Simulation summary

At the r2SCAN+rVV10 level, hexagonal La2O3(0001) dosed from the pristine state to 7.5 adsorbed HF per nm² (1.20 nm² cell) (remark: a rebuilt layer, which a real surface needn't reach) shows an Ev of the slab's upper half relative to E_vac of -4.22 eV and a lowest unoccupied state in the upper half of the slab, referenced to the vacuum level of -0.67 eV.

According to r2SCAN+rVV10, an orthorhombic (Pca2_1) ZrO2(001) ferroelectric capacitor with W(110) electrodes at zero bias (8 cation planes thick, bcc W strained to fit the film, abrupt single-domain model, polarization counted from cubic fluorite, with 1/2 O added and 1/2 H added for each outermost cation at its top interface, polarized toward the top interface, at the interface that the polarization points toward) (remark: not checked against measurements) has an interlayer spacing between the last cation layer of the film and the first electrode layer of 2.76 Å, an interface-plane rumpling on the electrode side of 0.38 Å, an area-normalized Bader charge of the adjacent half-electrode of 5.06 e/nm², an average Bader charge of the film's outermost H atoms of -0.48 e, an average Bader charge of the film's outermost O atoms of -1.26 e and a z(outermost H) − z(outermost cations) in the film (z pointing outward) of 1.33 Å.

According to rev-vdW-DF2, the reaction Rh(hfac)(CO)2* → Rh(CF3C(O)CC(CF3)O)(CO)2* + H* on Rh(211) precovered with 1.1 hfac per nm² (1.78 nm² cell, hfac: hexafluoroacetylacetonate) (remark: this method missed its lab check on clean surfaces' barriers; a lower path, on which other bonds change too, may exist; it binds differently on the clean surface) has a transition-state energy relative to that on the clean surface, both referenced to the gas phase of 1.03 eV.

At the HSE level, the Sb_Si point defect near the interface of SiO2 on Si3N4 (1.3 Å into the amorphous SiO2 from interface 2, at a site bonded to 1 N + 3 O) (remark: one site in one model) shows a net spin magnetic moment in charge state -1 of 0.00 Bohr magnetons, a shortest interatomic distance from the Sb atom to a bonded neighbour, O, charge state -1 of 1.983 Å and an IAO charge of the Sb atom, charge state -1 of 1.45 e.

At the PBEsol ΔSCF on HSE06 geometries level, a Si atom (bonded to 1 H at 1.48 Å, 2 Si at 2.32 to 2.33 Å and 1 Ge at 2.38 Å; bonded to the added H; 1.6 Å into the Si0.75Ge0.25 from the Si0.75Ge0.25/SiO2 interface at the channel's upper face) at a Si vacancy with added 2 H (charge 0; 2.5 Å into the Si0.75Ge0.25 from the Si0.75Ge0.25/SiO2 interface at the channel's upper face) in a stack of HfO2/SiO2 bilayer on (001)-oriented Si0.75Ge0.25 epitaxially strained to the Si lattice (remark: atoms' shifts narrowly missed their lab check; one small model of the interface; the alloy is an ordered stand-in; the frozen core made Si's shifts 12% too large in test molecules) shows a Si 2p core-level shift relative to the mean binding energy inside defect-free Si0.75Ge0.25 of -0.19 eV, a Si 2p binding energy shift due to initial-state effects, relative to the line averaged over the Si0.75Ge0.25 interior before the defect is introduced of -0.43 eV and a final-state shift ΔE_fin(Si 2p) relative to the defect-free Si0.75Ge0.25 interior mean of 0.24 eV.

According to HSE, Y on Hf's site in HfO2 (space group Pca21) (charge 0, spin 1/2, about C1 symmetry, nucleus: O with 3 Hf at 2.05 to 2.15 Å, 2.71 Å from the atom with the most spin) (remark: a lower, rearranged state exists; the defect's images may have set the spin's place; the electron may be partly the host's own) has a spin-up minus spin-down p occupation in the atom's PAW sphere of 0.033 electrons.

According to BEEF-vdW on rev-vdW-DF2 geometries, an ordered monolayer of the phosphonic acid C11H26NO3P (R-PO(OH)2 → RPO3H* + H*, R = 11-aminoundecyl, H* on a surface anion) on bare ZnO(10-10) in the wurtzite structure (remark: this kind of calculation missed its lab check; at one density or more, a proton has passed between the heads, so the equation gives their average form; at one density or more, protons moved, so the layer isn't quite the equation's product) has a most stable coverage by energy per molecule (among 2.39, 2.98 and 3.98) of 2.39 molecules/nm².

According to PBEsol on HSE06 geometries, an O vacancy with added 2 F (charge 0; 0.1 Å into the amorphous SiO2 from the interface; nearest its centre are F at 1.1 Å, F at 1.4 Å and Si at 2.0 Å) in a stack of HfO2 (monoclinic, (001) orientation) on SiO2 (amorphous) (remark: atoms' shifts narrowly missed their lab check; one small model of the interface; atoms move off their sites) has an initial-state Hf 4f XPS shift produced by the defect at a single atomic site 4.5 Å from its center of 0.04 eV.

At the BEEF-vdW on rev-vdW-DF2 geometries level, an ordered monolayer of the phosphonic acid C4H11O3P (R-PO(OH)2 → RPO3* + H2, R = butyl) on bare Ta(110) substrate (5.21 molecules per nm², 2 per cell) (remark: this kind of calculation missed its lab check; such changes were mostly too negative) shows a work function change upon coating of -2.84 eV.

At the HSE06 on r2SCAN geometries level, a Ga atom (bonded to 5 O; 3.89 Å from the defect) at an O vacancy with one H 2.0 Å away (charge -1; as H on metal; the missing O was bonded to 2 Ga and 2 Zn; the metals nearest to the vacant site are Ga at 1.5 Å, Zn at 1.6 Å, Ga at 2.0 Å, Zn at 2.7 Å and Zn at 2.8 Å) in amorphous Ga-Zn oxide (Ga:Zn = 2:1) (remark: such values missed their lab check; a learned potential made the glass; metals trap two of the electrons) shows a ⁷¹Ga C_Q of 24.2 MHz.

At the r2SCAN+rVV10 level, a C atom (bonded to 3 H and C; one of 2 alike) of intact adsorbed Ru(EtCp)2 on hydroxylated m-ZrO2(-111) at a bridging OH coverage of 4.5 nm⁻² (coverage 0.75 per nm²) shows a C-H bond distance of 1.09 Å, a d(C–C) of 1.52 Å and a height along the surface normal, measured from the adsorbate-free slab's topmost heavy atom of 4.1 Å.

At the transition-state theory on r2SCAN+rVV10 level, the reaction Si-H + H2S → Si-SH + H2 of one molecule with one Si-H bond in a-SiC:H with 42 at.% H (modeled as Si40C44H60) (at one 1.49 Å bond picked for a low product, with the attacked Si bonded to 1 H and 3 C, and the leaving H to 1 Si) (remark: not checked against measurements; the glass is a bond-switching model; may be several orders of magnitude too high; no tunnelling or back reaction) shows a log10 of the rate constant in s⁻¹ from the pre-reaction complex at 25 °C of -7.9 and a common logarithm of the rate per bond in s⁻¹ at sorption equilibrium with 1 bar of gas at 25 °C of -28.5.

According to r²SCAN, Mo_Si at the (113) twin boundary in C54 TiSi2 (substituting on the most compressed Si site, one solute atom per 0.72 nm², with a the shortest axis and c the longest) (remark: not checked against measurements) has a solute segregation energy, referenced to a substitutional site in bulk TiSi2 (negative values favour segregation) of -0.31 eV.

According to HSE, V_Si near the interface of SiO2 on strain-relaxed Si0.5Ge0.5(001) (3.3 Å into the Si0.5Ge0.5 from interface 2, at a site bonded to 2 Ge + 2 Si) (remark: one site in one model; a nearby site is lower; a lower state of another sort isn't counted; includes a wider rearrangement of the stack; this method missed its lab check) has a thermodynamic charge transition level ε(0/-1) referenced to the Si0.5Ge0.5 valence band maximum of 0.39 eV, a thermodynamic transition level (0/-1), energy below the conduction band edge of Si0.5Ge0.5 of 0.54 eV, a 0/-1 trap level above the valence band edge of amorphous SiO2 of 4.64 eV and a CTL (0/-1) depth below the a-SiO2 CBM of 2.83 eV.

According to r²SCAN, an In atom (bonded to 5 O; 2.97 Å from the defect) at an O vacancy (charge +2; the missing O was bonded to 4 In; nearest metals In at 2.1 Å, In at 2.2 Å, In at 2.5 Å, In at 2.7 Å and In at 3.0 Å) in amorphous In-Ga-Zn-O (In:Ga:Zn = 10:1:1) (remark: not checked against measurements; a learned potential made the glass; includes a lasting rearrangement of the glass; without the cell's charged background, about 0.2 eV higher per unit of positive charge; with the core hole its sign may differ) has an initial-state indium 1s core-electron binding energy minus its mean value in the film without defects of 0.62 eV and a change in the atom's initial-state In 1s binding energy on introducing the defect of 0.27 eV.

According to r2SCAN+rVV10, a supported Re cluster of 5 atoms on α-SiO2(101) (cristobalite) with 4.9 single SiOH/nm² (remark: this method missed its lab check; reactions weren't searched for, so a lower one may exist) has an energy of the configuration with broken surface bonds relative to the lowest-energy intact one of -2.20 eV.

At the ωB97M-V/SMD//B3LYP-D4 level, the aqueous-phase oxidation of SiH(SiH3)(OH)-SiH3 (a model cluster for silicon) by ClO⁻ at the Si-Si bond (3 further explicit waters, etchant at 1 mol/L, an alternative to the lowest path found, multistep oxidation) (remark: this method missed its lab check; only the oxidant's O transfer was searched, and its Cl transfer may be much faster) shows a ΔG‡ at 25 °C (maximum rise in G from the reactants or any prior minimum) of 43.6 kJ mol⁻¹.

At the binary-encounter-Bethe (BEB) theory on G0W0 levels//ωB97X-D3(BJ) level, gaseous Nb(OH)4 (name: tetrahydroxoniobium) (remark: not checked against measurements) shows a total cross section for ionization by electron impact at 8 eV of 0.125 Å², a total cross section for ionization by electron impact at 10 eV of 0.344 Å², a total cross section for ionization by electron impact at 12 eV of 0.633 Å², a total cross section for ionization by electron impact at 15 eV of 2.10 Å², a total cross section for ionization by electron impact at 20 eV of 4.84 Å² and a total cross section for ionization by electron impact at 30 eV of 8.70 Å².

According to PBE0-D3(BJ)/SMD//B3LYP-D4 with no outer waters, the aqueous-phase ligand substitution step [Pb(C3H4N2)(H2O)3]²⁺ + C3H4N2 ⇄ [Pb(C3H4N2)2(H2O)2]²⁺ + H2O (ligand, in any protonation state: imidazole) (remark: the same calculation in ωB97M-V/SMD missed its lab check; the method's mean absolute error on like measurements is 10.0 log units) has a log10 of the stability constant at 25 °C of 1.7.

At the rev-vdW-DF2 level, the band of the Si-Cl stretch of Cl bonded to Si (one mode per cell) at the reacting site after the step SiH3Cl(g) → SiH2Cl* + H* (at the two atoms of one dimer (bare Si and bare Ge)) on adsorbate-free Si(001)-(2x1) (2.4 nm² cell) (remark: the product may have lower forms) shows a mean length of the bonds involved in the stretch of 2.090 Å.

According to r2SCAN+rVV10, the etch step (*N)SiF3 + ClF3(g) → *N(ClF2) + SiF4(g) (ClF3 breaking the last Si-N back bond; once the site has reacted with 2 HF) on Si3N4(0001) (β phase) covered by NH2 at 6.0 per nm² and NH at 6.0 per nm² (1.50 nm² cell) has a ΔE_ZPE for the reaction, from isolated reactants to isolated products of -0.01 eV.

At the r²SCAN level, a Zn atom (bonded to 4 O; 3.64 Å from the defect) at an O vacancy holding one H (charge -1; as H on metal; the missing O was bonded to 3 In; nearest metals In at 1.8 Å, In at 2.0 Å, In at 3.0 Å, In at 3.5 Å and Zn at 3.5 Å) in amorphous indium zinc oxide with an atomic In:Zn ratio of 2:1 (remark: such values missed their lab check; a learned potential made the glass; it may ionize in a larger cell; metals trap two of the electrons, and in HSE06 such forms are almost never as stable as charge +1; includes a lasting rearrangement of the glass) shows a ⁶⁷Zn quadrupole coupling constant (C_Q) of 20.5 MHz and an electric field gradient asymmetry parameter of 0.33.

At the HSE level, Sc on Si's site next to interstitial O in 4H-SiC (space group P63mc) (in its lowest form at each charge) (remark: not checked against measurements) shows a lowest principal value of the elastic dipole tensor for q = -1, EF = E_VBM (positive = expansive) of 15.3 eV, a middle of the three eigenvalues of the elastic dipole P, charge state q = -1, Fermi level pinned at the VBM, P > 0 for expansion of 23.6 eV and a largest elastic dipole eigenvalue at charge -1, Fermi energy at the valence-band maximum (positive if the lattice expands) of 43.9 eV.

At the r²SCAN level, an O atom (bonded to 1 Ga and 3 Zn; 3.08 Å from the defect) at an O vacancy (charge 0; the missing O was bonded to 4 Zn; nearest metals Zn at 1.5 Å, Zn at 1.8 Å, Zn at 1.9 Å, Zn at 2.5 Å and Zn at 3.3 Å) in amorphous gallium zinc oxide with an atomic Ga:Zn ratio of 1:5 (remark: not checked against measurements; a learned potential made the glass; with the core hole its sign may differ) shows an initial-state oxygen 1s core-electron binding energy minus its mean value in the film without defects of 0.41 eV and a change in the atom's initial-state O 1s binding energy on introducing the defect of 0.06 eV.